Computed values

HfZr2TiN4 (P4mm), (110) surface, 4.5 Å film by PBEsol => work function Φ 2.69 eV
Fe2SnU2(1 0 0) surface (P4/mbm), d_slab = 10.8 Å by r2SCAN => work function Φ 3.40 eV